Simulation summary

K2PdC2 (P-3m1) / r²SCAN / optical dielectric constant: 4.94 / lowest optical phonon frequency at Γ: 55 cm⁻¹ / top of the phonon spectrum at Γ with the LO–TO correction applied: 1868 cm⁻¹ / Pekar factor 1/ε$_{∞}$ − 1/ε_0: 0.1017
triclinic Sc$_{8}$O$_{11}$ (No. 2) / r²SCAN / optical dielectric constant: 5.65 / lowest optical phonon frequency: 98 cm⁻¹ / top of the phonon spectrum at Γ with the LO–TO correction applied: 694 cm⁻¹ / maximum principal value of the scandium Born effective charge tensor: 5.58 e / refractive index for light polarised along the slowest principal axis: 2.45
orthorhombic Rb$_{7}$NbAs$_{4}$ (No. 31) / r²SCAN / optical dielectric constant: 5.41
Cs4KLiGa2F12 (R-3m) / r²SCAN / optical dielectric constant: 2.20 / lowest optical phonon frequency at Γ: 49 cm⁻¹ / top of the phonon spectrum at Γ with the LO–TO correction applied: 567 cm⁻¹ / average polar-mode frequency ⟨ω⟩: 88 cm⁻¹
rhombohedral Li$_{2}$Ti(BO$_{3}$)$_{2}$ (No. 148) / HSE / optical dielectric constant: 3.48 / lowest optical phonon frequency at Γ: 162 cm⁻¹ / top of the phonon spectrum at Γ with the LO–TO correction applied: 1431 cm⁻¹
monoclinic CsPbBiS$_{3}$ (No. 11) / r²SCAN / optical dielectric constant: 8.19
LiSrN (P4/nmm) / r²SCAN / optical dielectric constant: 6.32
CaMgHf2N4 (No. 166) / r²SCAN / optical dielectric constant: 7.64 / lowest optical phonon frequency at Γ: 64 cm⁻¹ / top of the phonon spectrum at Γ with the LO–TO correction applied: 668 cm⁻¹ / lowest polar phonon frequency: 143 cm⁻¹ / zero-frequency birefringence: 2.88
langbeinite-type Rb$_{2}$Mg$_{2}$W$_{3}$O$_{12}$ / r²SCAN / optical dielectric constant: 2.73 / lowest optical phonon frequency at Γ: -29 cm⁻¹ / top of the phonon spectrum at Γ with the LO–TO correction applied: 998 cm⁻¹
tetragonal Tl$_{4}$Br$_{3}$Cl (No. 123) / r²SCAN / optical dielectric constant: 5.55
SnOsS (Pmn21) / r²SCAN / optical dielectric constant: 17.93 / lowest optical phonon frequency at Γ: 88 cm⁻¹ / top of the phonon spectrum at Γ with the LO–TO correction applied: 425 cm⁻¹
monoclinic Sr$_{3}$As$_{14}$ (No. 14) / r²SCAN / optical dielectric constant: 10.38